Simulation summary

Calculations on CeTh₃S₈ [I4/mmm] with r2SCAN+SOC yield a valence-band spin splitting of 0.00 meV, a linear-in-k valence-band spin-splitting parameter of 0.00 eV Å, a spin splitting of the conduction band of 0.00 meV and a conduction band spin splitting parameter αc of 0.00 eV Å.
Calculations on La2Cu4AgSn3 [P-4m2] with DFT (r2SCAN) yield a volume per atom of 21.0 Å³ per atom.
Calculations on V₂WMo [F-43m] with DFT (r2SCAN) yield an average partial charge on vanadium by Bader partitioning of 0.63 e, an average partial charge on tungsten by Bader partitioning of -0.81 e and an average partial charge on molybdenum by Bader partitioning of -0.46 e.
With DFT (r2SCAN), we obtain for ScMgSn [I4/mmm] a Fermi-level DOS including spin-orbit effects of 0.32 per eV per atom.